First-principles data

Compound  Symmetry  System  Method  Calculated bandgap energy [eV]
hexagonal Hg1 Pb1 Se1 Te1  P6$_3$mc  (0001) in-plane biaxial strain of +1.6%  HSE06 hybrid DFT  0.8
monoclinic Al1 Cu2 O4 Sc1  P2/m  -  DFT (PBE)  2.0